Calculated properties

crystal & case & theory & remark & e²qQ/h for ⁶⁹Ga [MHz] & Voronoi spin population of the atom [electrons] \\
\hline
α-GaN & Fe–N complex ($\mathrm{Fe_{Ga}}$–$\mathrm{N_{i}}$), charge +2, spin 2, about C1 symmetry, nucleus: Ga with 4 N at 1.93 to 1.96 Å, 3.2 Å from the atom with the most spin, mean of 2 alike & r2SCAN on HSE06 geometries & may be spin-contaminated & -7.47 & 0.011 \\